When the etch step COF2(g) → COF (on 1 Ge) + F (on 1 Ge) (COF2 breaking its C-F bond) on bare p(2×2)-reconstructed Ge(100) surface (buckled dimers) (simulation cell of 1.28 nm²) is calculated with r2SCAN+rVV10 (remark: the adsorbed state is a chemically bound adduct; the path starts from an adduct), the zero-point energy correction to the adsorption energy prior to reaction is 0 eV.